DFT (r2SCAN) gives ordered Mg0.625Zn0.375 (P6_3/mcm) a cell parameter a of 7.979 Å and a unit cell dimension c of 5.552 Å.

r²SCAN+D3(BJ)-ATM gives Pd5Sn2 (Ibam) an atomic volume of 17 Å³ per atom.

DFT (PBEsol) predicts that SrMnSi (100) (P4/nmm) (t_film = 3.9 Å) has a surface energy of 1.2 J m⁻².

HSEsol predicts that the (11-20) surface of In5NP2Sb2 (R3m) (6.3 Å film) (remark: doubtful: this k-mesh is coarse for a metal) has an ionisation energy of 5.3 eV.

hybrid DFT (HSE06) gives Ba2SiSSe3 (P2_1/m) an E_f of -1.7 eV/atom.

BLYP predicts that beta-Sr2SiO4 (P2_1/c) has a calculated largest Eg near the Fermi energy of 4.849 eV and a calculated HOMO-LUMO gap of 4.849 eV.

DFT (r2SCAN) predicts that Ca at the Mg position in Ba2SrMg (P4/mmm) (1 in every 8 substituted) has a mean density of states in a window of roughly ±0.4 eV centred on EF of 1.226 states/eV per atom.

DFT (PBEsol) predicts that a neutral Sn antisite on the Ti site (next to 4 S and 2 Se) in a sheet of TiSnS3Se (36-atom supercell) (remark: doubtful) has an ionisation energy of 5.9 eV.

DFT (r2SCAN) gives BaHAt (100) (P4/nmm) (t_film = 7.1 Å) a surface energy of 0.4 J m⁻².

DFT (r2SCAN) gives Cu2SiSe3 (Imm2) a calculated energy gap of 0.0 eV.

DFT (LDA) gives the (110) surface of NbFe2In (Fm-3m) (6.4 Å film) a mean density of states in a window of roughly ±0.2 eV centred on EF of 1.107 states/eV per atom, a degree of spin polarisation around EF of -43.48 % and a largest local spin magnetic moment μ_spin of 2.285 Bohr magnetons.

hybrid DFT (HSE06) predicts that VZn2Ga (P4/mmm) has a bulk modulus B of 128 GPa.

PBEsol+D3(BJ) predicts that CrB-type YGe (100) (Cmcm) (t_film = 10.6 Å) has a calculated energy gap of 0.0 eV. As measured, bulk YGe (Cmcm) has a band gap of 0 eV (metallic, no gap).

DFT (PBEsol) predicts that the (10-10) surface of YNi4Ga2Al (R-3m) (5.8 Å film) (remark: doubtful) has a mean density of states in a window of roughly ±0.2 eV centred on EF of 0.746 states/eV per atom.

HSE12 predicts that CdZn2STe2 (11-20) (P3m1) (t_film = 4.2 Å) has a calculated energy gap of 3.4 eV.

DFT (r2SCAN) gives Mg3ScAlSiO8 (Cm) an electron effective mass of 0.46 m0.